Formula, Symmetry, Method, Result
Sr2GeSb2, P21/c, r2SCAN+rVV10, minimum Ge–Ge interatomic distance 2.45 Å; d_NN(Ge–Sb) 2.60 Å; d_NN(Sr–Ge) 3.30 Å; d_NN(Sr–Sb) 3.31 Å
Sc2I2Cl, "C2/m, #12", r2SCAN+rVV10 shifted to the HSE06 gap, calculated absorption threshold measured from the band-gap energy 0.34 eV; direct-transition absorption onset at α = 10 × 10⁴ cm⁻¹ 1.49 eV; α_direct at λ = 589 nm 16 per μm; maximum theoretical PV efficiency for a 0.5-micrometer-thick absorber (direct absorption only) 22.8 %
CaIn3, "I4/mmm, #139", DFT (r2SCAN), ε_1 at 633 nm -22; imaginary permittivity ε″ at 633 nm 17
CePt2Si2, "P4/nmm, #129", DFT (r2SCAN), volume scaling exponent of the magnetic moment 1.26; K 151 GPa
Nd5Si3C, "P6_3/mcm, #193", DFT (r2SCAN), bare plasma frequency ω_pl 1.65 eV; Fermi velocity v_F (rms) 1.64 ×10⁵ m/s; ρλ 33.3 ×10⁻¹⁶ Ω m²; min. plasma freq. 0.99 eV; maximum plasma energy ħω_p 2.48 eV; electrical resistivity times electron mean free path (ρ·λ) for transport along the best axis 15.2 ×10⁻¹⁶ Ω m²
RbKSi2O5, "P2_1/c, #14", DFT (r2SCAN), calculated VBM–CBM gap 5.17 eV
Tl2ZnPu3O12, "C2/m, #12", r2SCAN shifted to the HSE06 gap, refractive index in the long-wavelength limit 2.25; electronic part of the relative permittivity (ε_el) 5.04; n at 589 nm 2.41; long-wavelength birefringence 0.084; 589 nm birefringence 0.225; direct-transition absorption onset at α = 1 × 10⁴ cm⁻¹ 2.58 eV
TlICl, "I4/mmm, #139", r2SCAN+rVV10 shifted to the HSE06 gap, n(E ⊥ c) at 589 nm 2.07; refractive index n_c at 589 nm 3.13
SrPd2In, "P6_3/mmc, #194", DFT (r2SCAN), 11 component of the elastic stiffness tensor in Voigt notation 122 GPa; 12 component of the elastic stiffness tensor in Voigt notation 57.6 GPa; 13 component of the elastic stiffness tensor in Voigt notation 20.8 GPa; 33 component of the elastic stiffness tensor in Voigt notation 55.4 GPa; 44 component of the elastic stiffness tensor in Voigt notation 17.9 GPa
Cu3TeS, "P2_1/m, #11", r2SCAN+rVV10, d_NN(Cu–S) 2.23 Å; d_NN(Cu–Te) 2.57 Å
Ba2NiOsO6, "P-3m1, #164", r2SCAN+U, electron occupation of the 5p subshell per barium atom 5.9; centre of gravity of the occupied Ba 5p states with respect to the Fermi energy -11.82 eV; electron occupation of the 3d subshell per nickel atom 8.2; centre of gravity of the occupied Ni 3d states with respect to the Fermi energy -3.96 eV; electron occupation of the 5d subshell per osmium atom 5.1; centre of gravity of the occupied Os 5d states with respect to the Fermi energy -5.30 eV
CoBO3, R-3c, r2SCAN+U shifted to the HSE06 gap, n(E ⊥ c) at 589 nm 2.33; refractive index n_c at 589 nm 2.22
Fr2Na3Br5, C2/m, hybrid DFT (HSE06), calculated VBM–CBM gap 4.96 eV
Cs3Y3PuSe8, "R-3m, #166", r2SCAN+rVV10, maximum spin moment within an atomic sphere 4.19 Bohr magnetons
Ti3C, Immm, DFT (r2SCAN), electric field gradient V_zz at C 0.36 ×10²¹ V/m²; (V_xx − V_yy)/V_zz at the C site 0.75
Ba4SrF10, "I4/m, #87", DFT (r2SCAN), formation energy relative to the convex hull 8 meV per atom; E_coh 5.44 eV/atom; calculated density 4.81 g/cm3